PbTiO3 in P4mm, at 12 GPa by PBE → hole mass (harmonic mean over directions) 0.431 m_e
Al3PSb2 in I-4m2, +2.25% shear strain between [001] and [100] by PBEsol → hole mass (harmonic mean over directions) 0.211 m_e, energy relative to the unstrained cell 1.676 meV/atom, shear stress 0.915 GPa
ordered Ga0.5Sc0.5N in R3m by PBEsol → hole mass (harmonic mean over directions) 0.833 m_e
cubic BaF2 in Fm-3m by LDA (VWN) (remark: doubtful) → hole mass (harmonic mean over directions) 3.478 m_e
ZnSiN2 in R3m, -0.75% biaxial strain in the (0001) plane by vdW-DF → hole mass (harmonic mean over directions) 0.607 m_e, energy relative to the unstrained cell 1.573 meV/atom, mean in-plane stress, positive in tension -3.080 GPa
CsBrF6 in R-3 by revPBE (remark: doubtful) → hole mass (harmonic mean over directions) 4.045 m_e
InAl2BN4 in P-42m, +2% uniaxial strain along [001] by PBEsol → hole mass (harmonic mean over directions) 0.534 m_e, shear modulus (Hill average) 115.8 GPa, Young's modulus (Hill average) 292.1 GPa, elastic constant C11 303.9 GPa, elastic constant C12 169.2 GPa
cubic AlAs by PBE → hole mass (harmonic mean over directions) 0.222 m_e